Compound, System, Method, Wiberg index of the scissile Cd–Se bond to the leaving group, IAO partial charge of the central Cd [e], Partial charge on the leaving selenium from intrinsic atomic orbital analysis [e]
second transition state of Cd-Se bond breaking during aqueous etching of CdSe with HCl (modeled by the Cd(OH)(H2O)2-SeH cluster), "3 further explicit waters, etchant at 1 mol/L, its parts already together, a path on which the metal first binds the new group; at this point: Cd-Se breaks", ωB97M-V/SMD//B3LYP-D4, 0.04, 1.53, -0.83